Simulation summary

| Crystal | Space group | Method | Energy of the lowest non-ferromagnetic order relative to the ferromagnetic state [meV per magnetic atom] |
|---|---|---|---|
| tetragonal Ti$_2$CuHg | P4mm | DFT-r2SCAN | -10 |